Computed values

KC6O3NH2Cl2 (P-1), holes by r2SCAN + SOC => Seebeck coefficient α for a doping density of 1e+18/cm³ at 600 K 692 uV/K, Seebeck coefficient α for a doping density of 1e+19/cm³ at 600 K 494 uV/K, Seebeck coefficient α for a doping density of 1e+20/cm³ at 600 K 295 uV/K, Seebeck coefficient α for a doping density of 1e+21/cm³ at 600 K 102 uV/K
Sn₂MgO₅ (Cmcm), mobile holes (h⁺) by r2SCAN + SOC => Seebeck coefficient α for a doping density of 1e+18/cm³ at 600 K 772 uV/K, Seebeck coefficient α for a doping density of 1e+19/cm³ at 600 K 573 uV/K, Seebeck coefficient α for a doping density of 1e+20/cm³ at 600 K 375 uV/K, Seebeck coefficient α for a doping density of 1e+21/cm³ at 600 K 180 uV/K
ordered Mg₂.₅Zn₀.₅N₂ (Pmmn), mobile holes (h⁺) by HSE06 + SOC => Seebeck coefficient α for a doping density of 1e+18/cm³ at 600 K 736 uV/K, Seebeck coefficient α for a doping density of 1e+19/cm³ at 600 K 538 uV/K, Seebeck coefficient α for a doping density of 1e+20/cm³ at 600 K 340 uV/K, Seebeck coefficient α for a doping density of 1e+21/cm³ at 600 K 146 uV/K
SrAgBi (P63/mmc), holes by r2SCAN + SOC (remark: The undoped crystal's own electrons and holes change the coefficient by 10 μV/K or more up to 10¹⁹ per cm³ at 300 K, up to 10²⁰ at 600 K and up to 10²⁰ at 900 K, and the second set's often at heavier doping and lower temperature too. Those values, of which some even have their sign reversed, hang on the overlap, and on giving electrons and holes the same relaxation time. r2SCAN can close a real gap) => Seebeck coefficient α for a doping density of 1e+18/cm³ at 600 K -71 uV/K, Seebeck coefficient α for a doping density of 1e+19/cm³ at 600 K -58 uV/K, Seebeck coefficient α for a doping density of 1e+20/cm³ at 600 K 43 uV/K